We ran r2SCAN + Boltzmann transport on bcc Mo(100) with one adsorbed Cl atom per cell (159 Å² surface cell) (remark: this method missed its lab check; the bare face reconstructs in this cell) and found that its 1 − p, with p the Fuchs specularity parameter (0 for specular reflection) is 0.687, its dρ/d(1/t) per surface in the thick-film limit is 8.79 μΩ cm nm, its σ<sub>d</sub> (diffuse scattering, per defect) is 8.7 Å² and its ρt (defective) − ρt (clean), scaled to an areal defect density of 1 nm⁻² is 1.11 μΩ cm nm. We ran r2SCAN+rVV10 on the etch step (*O)2SiF2 + HCl(g) + H2O(g) → (*O)SiClF2 + *OH + H2O(g) (HCl breaking the Si-O back bond, with H2O as the proton's relay) on α-quartz SiO2(0001) with 9.7 geminal silanols per nm² (1.44 nm² cell) (remark: this method missed its lab check on barriers; a higher saddle may lie on the way; the saddle covers only a later part of the step; the saddle covers only part of the step) and found that its ΔE‡_rev (adsorbed products → TS) is 0.50 eV. We ran B3LYP-D4/C-PCM on the first transition state in the aqueous cleavage of the Si-O bond of Si(OH)2-O in the ring Si(OH)2O(SiH2O) (a cluster model of strained SiO2) by HF (3 further explicit waters, etchant at 1 mol/L, associative path; at this point: Si-F forms) and found that its silicon–oxygen separation along the bond to the leaving group is 1.700 angstrom, its magnitude of the unstable-mode frequency is 134 cm^-1, its r(Si–F, forming) is 2.452 angstrom and its angle θ between the incipient bond and the bond to the leaving group (LG) is 167 deg. We ran HSE06 on r2SCAN geometries on a Zn atom (neighbours O at 1.98, 1.99 and 2.02 Å; H at 1.93 Å; nearest metal Ga at 2.92 Å; 1.77 Å from the defect) at an O vacancy holding one H (charge 0; as H on metal; the missing O was bonded to 2 Ga and 1 Zn; nearest metals Zn at 1.8 Å, Ga at 1.9 Å, Ga at 2.1 Å, Zn at 3.4 Å and Ga at 3.5 Å) in non-crystalline Ga-Zn oxide of metal composition Ga:Zn = 1:1 (remark: not checked against measurements; a learned potential made the glass; the isotropic part lacks core polarization; this form is never the stable one in HSE06) and found that its ⁶⁷Zn isotropic hyperfine parameter A<sub>iso</sub> is 66.7 MHz, its ⁶⁷Zn hyperfine coupling A<sub>xx</sub> (smallest-magnitude principal value) is 61.6 MHz, its ⁶⁷Zn hyperfine tensor eigenvalue of second-largest magnitude is 62.9 MHz and its zinc-67 principal hyperfine parameter A of largest magnitude is 75.6 MHz. We ran HSE06 ΔSCF on r2SCAN+rVV10 geometries on a Si atom (in H8NSi3; bonded to 2 H and N, and to O of the surface) of reacted trisilylamine (split into H8NSi3 (on O and Zn) and H (on Ga)) on clean amorphous InGaZnO<sub>4</sub> surface (coverage = 0.86/nm2) (remark: its lab check passed, but had no case like this; one small patch, and a learned potential made the glass; other products may be lower) and found that its Si 2p3/2 binding energy (referenced to the vacuum level of the adsorbate-free surface, calibrated to one measured line) is 107.76 eV. When the gas-phase dissociative ionization e⁻ + IrCl(CO)3 → Ir(CO)3 + Cl⁺ + 2 e⁻ is calculated with PBE0-D3(BJ)//ωB97X-D3(BJ) (remark: not checked against measurements), the reaction threshold energy from thermochemistry at 0 K is 16.90 eV. We ran PBEsol ΔSCF on r2SCAN+rVV10 geometries on a surface Hf atom (bonded to 4 O and 2 F, and to O of the adsorbate; 1.0 Å below the adsorbate-free surface's top heavy atom) beside intact adsorbed MeOH on fluorinated (001) surface of monoclinic HfO<sub>2</sub> with a bridging F coverage of 7.6 nm⁻² (coverage = 0.95/nm2) (remark: its lab check passed, but had no case like this; one of several forms of this termination; the surface is metastable, as it has a lower form; less sure for a transition metal in a compound) and found that its ΔBE(Hf 4f7/2) vs. the substrate peak is 0.15 eV. We ran harmonic transition-state theory on r2SCAN+rVV10//rev-vdW-DF2 on the elementary step CHF<sub>2</sub>* + * → CF<sub>2</sub>* + H* on Rh(111) (remark: the same calculation in rev-vdW-DF2 missed its lab check on barriers; the slab's lower magnetic state isn't used) and found that its log10 k<sub>fwd</sub> (s⁻¹) at 200 °C is 10.0, its log10 k<sub>fwd</sub> (s⁻¹) at 300 °C is 10.3, its log10 k<sub>fwd</sub> (s⁻¹) at 400 °C is 10.6 and its log10 of the reverse reaction rate per site in s⁻¹ at unit coverages and 300 °C is 5.6.